Computed values

compound; symmetry; case; theory; remark; result
KCoPbO4; Pnma; -; PBE+U; -; highest spin magnetic moment among all atomic sites 2.860 μB
orthorhombic Ga3P2As; Imm2, #44; -2.4% uniaxial deformation along [001]; PBEsol; -; calculated lowest direct bandgap 0.921 eV
monoclinic TlTi5Se8; C2/m, #12; at 1 gigapascals; PBE; -; "maximum distance from Tl to its first-shell neighbors 3.555 angstrom; volume change -1.854 %"
SnSi2Ge3; I-4m2; +1.5% biaxial strain in the (001) plane; GFN1-xTB (tight binding); -; cell volume per atom 24.8 A^3/atom
hexagonal CoSe; P63/mmc, #194; in the CrSe lattice; PBE; -; net spin moment 0.74 μB/atom
rhombohedral WTi3C4; R-3m, #166; +2% biaxial strain parallel to (0001); GFN1-xTB (tight binding); -; "strain energy 11.53 meV atom⁻¹; average in-plane stress (tensile positive) 9.346 GPa"
Ruddlesden-Popper Sr2SnO4; I4/mmm, #139; -1.2% biaxial strain parallel to (100); rigid-ion Morse (force field); without LO-TO splitting; highest optical phonon frequency at Γ 796 cm^-1
trigonal BaCr2Si2O8; P-3m1, #164; -; PBE+U; -; formation energy from the elements -2.76 eV per atom
Ga2AlN3; P3m1; -; PBEsol; -; "a-axis length 3.152 angstrom; lattice parameter c 7.719 angstrom; density 5.212 g/cm^3; ⟨dNN⟩ 1.918 angstrom"
GeBiSbTe4; -; 2D sheet, in-plane uniaxial ε = +1%, ⊥ shortest lattice translation; LDA; doubtful; ionisation energy 5.54 eV
orthorhombic Ba2SrTi3O9; Cmmm, #65; -; PBEsol; doubtful; orientationally averaged effective hole mass (harmonic average) 1.116 m0
cubic ordered Na0.75Li0.25I; P-43m, #215; -; PW91; without LO-TO splitting; highest optical phonon frequency at Γ 255 cm^-1